Computed values

| Compound | System | Functional | Remark | Result |
|---|---|---|---|---|
| clean GaN(10-10) slab | surface Ga atom (bonded to 4 N, and to Al of the adsorbate; 1.1 Å below the adsorbate-free surface's top heavy atom) beside reacted AlMe2Cl (split into CH3AlCl (on Ga and N) and CH3 (on Ga)), θ = 1.01 nm⁻² | HSE06 ΔSCF on r2SCAN+rVV10 geometries | its lab check passed, but had no case like this; other products may be lower | Ga 2p3/2 binding energy shift relative to the substrate peak 0.25 eV |
| clean monoclinic HfO2(001) | ordered monolayer of the alcohol C10H5F17O (R-OH → RO* + H*, R = 1H,1H,2H,2H-perfluorodecyl, H* on a surface anion), 2.53 molecules/nm², 2 per cell | optB88-vdW on rev-vdW-DF2 geometries | not checked against measurements; the surface may rebuild to a lower form | SAM formation energy per molecule vs the unfunctionalized surface and gas-phase precursor (negative if exothermic) -3.41 eV |
| the sublimation In2(C8H15N2)2(Et)4(s) → In2(C8H15N2)2(Et)4(g) (C8H15N2 has SMILES CCC(C)N=C1CCC[N-]1) | molecular crystal, space group P21/c, 2 formula units per primitive cell, hypothetical packing copied from the Al analogue | PBE0-D4//rev-vdW-DF2 | the same calculation in rev-vdW-DF2 missed its lab check on differences between like compounds; the real compound may be bridged, and far less volatile | ΔE_sub (static, no vibrations) 139.5 kJ mol⁻¹; heat of sublimation at 298 K (approximated as static energy − 2RT) 134.5 kJ mol⁻¹; D4 dispersion contribution to the static sublimation energy 160.3 kJ mol⁻¹ |
| perovskite BaTiO3 with 4 Sr for Ba and 4 Zr for Ti in 8 formula units | one quasi-random cell, stress-free, space group P1 | r2SCAN+rVV10 | not checked against measurements | average bond length at the Ba sites 2.860 Å; minimum bond length around Ba 2.661 Å; effective coordination number (ECN) of barium 11.2; largest deviation of Ba from its ideal lattice site 0.12 Å; average bond length at the Sr sites 2.777 Å; minimum bond length around Sr 2.563 Å |
| polar orthorhombic Hf0.5Zr0.5O2(111) thin film (space group Pca2_1) with rhodium (111) top and bottom electrodes shorted together | 6 cation planes thick, ordered alloy, fcc Rh strained to fit the film, abrupt single-domain model, polarization counted from cubic fluorite, with 1/2 O added for each outermost cation at its top interface | PBEsol on r2SCAN+rVV10 geometries | not checked against measurements | difference in average electron barrier height of the two interfaces (polarization up minus down) 0.07 eV; net energy change on reversing the polarization from down to up -0.45 J m-2 |
| Mn_6 on clean Si(100)-p(2×2) with buckled dimers | most favorable lying-down configuration | r2SCAN+rVV10 | an atom lies within the surface; the flat form isn't level | minimum intra-cluster Mn-Mn bond length 2.62 Å; nearest-neighbor distance to a surface Si atom 2.44 Å; net Bader charge of the cluster 3.31 e; net spin magnetization of the cluster by Hirshfeld partitioning 0.0 Bohr magnetons; adhesion energy from a single-point free-cluster reference at the supported geometry (positive if bound) 14.51 eV |
| CH3CH2OH* dissociation to CH3CHOH* + H* on F/Ru(0001) with 11.8 F atoms/nm² | periodic surface cell of 1.02 square nanometres | r2SCAN+rVV10//rev-vdW-DF2 | the same calculation in rev-vdW-DF2 missed its lab check on clean surfaces' barriers; includes a transfer of charge that depends on the cell, and is probably overstated | activation barrier for the back reaction starting from separately adsorbed products 1.00 eV |
| amorphous In-Ga-Zn oxide (In:Ga:Zn = 5:1:6) | Zn atom (bonded to 4 O; 3.13 Å from the defect) at interstitial H (charge +1; as a hydroxyl; nearest metals Zn at 2.4 Å, In at 2.5 Å, In at 2.6 Å, In at 2.7 Å and In at 3.0 Å) | r2SCAN | such values missed their lab check; a learned potential made the glass; the structure isn't a minimum in HSE06 | ⁶⁷Zn quadrupolar coupling constant C_Q 13.9 MHz; η_Q 0.88 |
| reaction Nb(CH3)3Cl2* + Si* → Nb(CH3)3Cl* + SiCl* on Si-terminated NbSi2(10-12) precovered with 13.7 Si per nm² | periodic surface cell of 1.53 square nanometres | rev-vdW-DF2 | the layer has a lower arrangement that the search missed; the surface itself rearranges | breaking Nb-Cl bond distance at the TS 3.27 Å; length of the forming Cl-Si bond in the transition state 2.44 Å; transition-state imaginary-mode wavenumber with immobile slab atoms, sign dropped 68 1/cm; q_ads(TS), net Bader charge -0.13 e; ZPE correction to E_a,fwd 0.00 eV |
| beta-Ga2O3 | Li_i-Ca_Ga, ground-state configuration in each charge state | DD-r2SCAN | the supercell may bias an open shell's anisotropy; not checked against measurements | lowest principal value of the elastic dipole tensor for q = +1, E_F = E_VBM (positive = expansive) 14.5 eV; middle principal elastic dipole moment at charge +1, Fermi level at VBM (sign convention: positive expands the crystal) 23.9 eV; largest elastic dipole eigenvalue at charge +1, Fermi energy at the valence-band maximum (positive if the lattice expands) 29.7 eV |
| CH3CH2C/D0_23-ZrAl3(110) (Al-terminated) | - | r2SCAN+rVV10//rev-vdW-DF2 | the same calculation in rev-vdW-DF2 missed its lab check | formation energy relative to CH4(g) and H2(g) 2.73 eV |
| NO overlayer on the Al/Cu-terminated θ-CuAl2(101) surface | periodic surface cell of 1.41 square nanometres | rev-vdW-DF2 | the surface itself rearranges | work function for an areal density of 4.3 adsorbates per nm² 4.84 eV; average Bader charge per adsorbate at a coverage of 4.3 nm⁻² -2.36 e; work function for an areal density of 5.7 adsorbates per nm² 4.82 eV; average Bader charge per adsorbate at a coverage of 5.7 nm⁻² -2.35 e |